First-principles data

amorphous InGaZnO₄ (a-InGaZnO₄), O atom (bonded to 1 In, 1 Ga and 1 Zn; 2.67 Å from the defect) at an O vacancy holding two H (charge 0; as two H on metals; the missing O was bonded to 3 In and 1 Ga; nearest metals Ga at 1.7 Å, In at 2.1 Å, In at 2.3 Å, In at 2.6 Å and Zn at 3.4 Å) / HSE06 on r2SCAN geometries (remark: such values missed their lab check; a learned potential made the glass; the sign means little, as η is near 1) / ¹⁷O quadrupole coupling C_Q (eQV_zz/h) 5.47 MHz